First-principles data

compound, symmetry, system, method, DOS near EF (about ±0.2 eV) [states/eV per atom]
Nb3TiC2N2, No. 25, in the Nb3VC2N2 lattice, HSE12+SOC, 0.284